DFT results

With rev-vdW-DF2, we obtain for AlH(CH3)Cl(ads) → AlH(CH3)(ads) + Cl(ads) on Al-terminated θ-phase CuAl2(001) a stretched Al-Cl bond length in the TS geometry (bond breaking) of 3.05 Å, a rigid-slab imaginary frequency at the first-order saddle point, given as a positive number of 16 cm⁻¹, a q_Bader(ads) at the TS of -1.02 e and a zero-point energy contribution to the forward activation barrier of -0.02 eV. With rev-vdW-DF2, we obtain for the decomposition of chemisorbed or physisorbed AlH3Cl to surface-bound AlH3 and Cl on Al/Rh-terminated RhAl(110) a stretched Al-Cl bond length in the TS geometry (bond breaking) of 4.34 Å, a rigid-slab imaginary frequency at the first-order saddle point, given as a positive number of 85 cm⁻¹, a q_Bader(ads) at the TS of 0.18 e and a zero-point energy contribution to the forward activation barrier of -0.04 eV. With rev-vdW-DF2, we obtain for AlClF2_ads → AlF2_ads + Cl_ads on aluminum-terminated RuAl(100) a stretched Al-Cl bond length in the TS geometry (bond breaking) of 3.40 Å, a rigid-slab imaginary frequency at the first-order saddle point, given as a positive number of 34 cm⁻¹, a q_Bader(ads) at the TS of -1.89 e and a zero-point energy contribution to the forward activation barrier of -0.04 eV. With rev-vdW-DF2, we obtain for the reaction Al(iPr-amd)Cl2* → Al(iPr-amd)Cl* + Cl* on Al/Co-terminated CoAl(110) (iPr-amd: N,N'-diisopropylacetamidinate) a stretched Al-Cl bond length in the TS geometry (bond breaking) of 3.01 Å, a rigid-slab imaginary frequency at the first-order saddle point, given as a positive number of 83 cm⁻¹, a q_Bader(ads) at the TS of -0.38 e and a zero-point energy contribution to the forward activation barrier of 0.00 eV. With rev-vdW-DF2, we obtain for the decomposition of chemisorbed or physisorbed AlClI2 to surface-bound AlI2 and Cl on Al/Ni-terminated NiAl(110) a stretched Al-Cl bond length in the TS geometry (bond breaking) of 3.21 Å, a rigid-slab imaginary frequency at the first-order saddle point, given as a positive number of 36 cm⁻¹, a q_Bader(ads) at the TS of -0.39 e and a zero-point energy contribution to the forward activation barrier of -0.01 eV. Calculations on the dissociation of adsorbed AlCl into adsorbed Al and Cl on W(110) with rev-vdW-DF2 (remark: DFT didn't follow the whole path) yield a stretched Al-Cl bond length in the TS geometry (bond breaking) of 2.56 Å, a rigid-slab imaginary frequency at the first-order saddle point, given as a positive number of 39 cm⁻¹, a q_Bader(ads) at the TS of 0.01 e and a zero-point energy contribution to the forward activation barrier of -0.02 eV. Calculations on dissociation of adsorbed AlBrCl2 into adsorbed AlBrCl and an adsorbed Cl atom on Al-terminated γ-TiAl(110) with rev-vdW-DF2 yield a stretched Al-Cl bond length in the TS geometry (bond breaking) of 3.14 Å, a rigid-slab imaginary frequency at the first-order saddle point, given as a positive number of 66 cm⁻¹, a q_Bader(ads) at the TS of -1.54 e and a zero-point energy contribution to the forward activation barrier of -0.01 eV. With rev-vdW-DF2, we obtain for Al(N(CH3)2)Cl2* decomposition to Al(N(CH3)2)Cl* + Cl* over the Al/Ir-terminated (110) surface of IrAl a stretched Al-Cl bond length in the TS geometry (bond breaking) of 3.19 Å, a rigid-slab imaginary frequency at the first-order saddle point, given as a positive number of 56 cm⁻¹, a q_Bader(ads) at the TS of -0.16 e and a zero-point energy contribution to the forward activation barrier of -0.02 eV.